DFT results

Calculations on a Ce-on-Sn substitution in rutile SnO2 with r²SCAN yield a closest cerium–oxygen distance, charge state 0 of 2.19 Å and a displacement of Ce from the lattice site in charge state 0 of 0.00 Å.
With DD-RSH-CAM, we obtain for a Ce-on-Si substitution in α-quartz SiO2 a closest cerium–oxygen distance, charge state +2 of 1.96 Å, a displacement of Ce from the lattice site in charge state +2 of 1.43 Å, a closest cerium–oxygen distance, charge state +1 of 1.98 Å, a displacement of Ce from the lattice site in charge state +1 of 1.39 Å, a closest cerium–oxygen distance, charge state 0 of 2.03 Å and a displacement of Ce from the lattice site in charge state 0 of 0.29 Å.
Calculations on a Ce-on-Si substitution in Si2ON2 (space group Cmc21) with DD-RSH-CAM yield a closest cerium–oxygen distance, charge state 0 of 2.01 Å, a displacement of Ce from the lattice site in charge state 0 of 0.49 Å, a closest cerium–oxygen distance, charge state -1 of 2.12 Å, a displacement of Ce from the lattice site in charge state -1 of 0.79 Å, a closest cerium–nitrogen distance, charge state -2 of 2.26 Å and a displacement of Ce from the lattice site in charge state -2 of 0.75 Å.
With DD-RSH-CAM, we obtain for a Ce-on-Zr substitution in polar orthorhombic ZrO2 a closest cerium–oxygen distance, charge state +2 of 2.10 Å, a displacement of Ce from the lattice site in charge state +2 of 0.19 Å, a closest cerium–oxygen distance, charge state 0 of 2.12 Å, a displacement of Ce from the lattice site in charge state 0 of 0.09 Å, a closest cerium–oxygen distance, charge state -1 of 2.21 Å and a displacement of Ce from the lattice site in charge state -1 of 0.13 Å.